DFT results

| Crystal | System | Method | Remark | Result |
|---|---|---|---|---|
| amorphous In-Ga-Zn oxide (In:Ga:Zn = 10:1:1) | O atom (bonded to 4 In; 3.57 Å from the defect) at interstitial H (charge -1; as H on metal; nearest metals In at 1.8 Å, In at 1.9 Å, Ga at 3.1 Å, Ga at 3.3 Å and In at 3.3 Å) | HSE06 on r2SCAN geometries | such values missed their lab check; a learned potential made the glass; usually not the lowest form at this charge; includes a lasting rearrangement of the glass | quadrupole coupling C_Q of ¹⁷O 2.77 MHz |
| am-InGaZnO₄ | O atom (bonded to 2 In, 1 Ga and 1 Zn; 3.78 Å from the defect) at interstitial H (charge +1; as a hydroxyl; nearest metals Zn at 2.2 Å, Ga at 2.4 Å, In at 2.7 Å, Ga at 2.8 Å and In at 2.9 Å) | HSE06 on r2SCAN geometries | such values missed their lab check; a learned potential made the glass | quadrupole coupling C_Q of ¹⁷O -3.32 MHz |
| otherwise Cl-covered Si(001)-2×1 | reaction AsH3(g) → AsH2* + H* (dissociative adsorption) at the two atoms of one dimer (bare Si and bare Si), 2.36 nm² cell | transition-state theory on RPBE//r2SCAN+rVV10 | r2SCAN+rVV10 missed its lab check on barriers | log10 of the rate constant of crossing the barrier in s⁻¹ (from the adsorbed state, 1000 °C) 11.0 |
| the aqueous cleavage of the Si-O bond of Si(OSiH3)F2-OSiH3 (a cluster model of SiO2) by HF | 3 further explicit waters, etchant at 1 mol/L, associative path | ωB97M-V/SMD//B3LYP-D4 | this method missed its lab check | electronic energy of the product complex relative to the separated reactants -39.0 kJ/mol |
| free-standing (100) slab of nonpolar orthorhombic (Pbcn) ZrO₂ with 6 cation layers | planes indexed in a 5.0 Å × 5.6 Å × 5.2 Å cell, no surface passivation, after in-plane cell relaxation, using pre-relaxation areas | r2SCAN on r2SCAN+rVV10 geometries | not checked against measurements; the Pbcn crystal isn't quite a minimum; the film left that phase as it relaxed, and what it became depends on the search | excess energy per surface area (mean of both faces, relative to the crystal) 1.529 J/m²; energy relative to the bulk monoclinic (P21/c) phase 588.9 meV per cation; magnitude of the difference between its faces' vacuum levels 0.27 eV |
| gaseous NI2⁺ | triplet, cation of: nitrogen diiodide | ωB97X-D3(BJ) | a ground state's spin is unsure | harmonic wavenumber (mode 1 of 3 in ascending order) 137 cm-1; harmonic wavenumber (mode 2 of 3 in ascending order) 367 cm-1; harmonic wavenumber (mode 3 of 3 in ascending order) 853 cm-1 |
| the gas-phase dissociative electron attachment e⁻ + Sn(CH2Ph)Cl3 → Sn(CH2Ph)Cl2 + Cl⁻ | - | r2SCAN-D4//ωB97X-D3(BJ) | not checked against measurements | thermochemical threshold energy at 0 K -0.05 eV |
| Ru(0001) surface with a monolayer of hydrogen adsorbed at fcc hollow sites | O atom (in HO4Ru; bonded to H and Ru) of reacted RuO4 (turned into HO4Ru (with H from the slab, on Ru)), adsorbate coverage of 0.99 per nm² | RPBE ΔSCF on r2SCAN+rVV10 geometries | its lab check passed, but had no case like this; other products may be lower | core-level O 1s binding energy (from the Fermi level, calibrated to one measured line) 530.63 eV |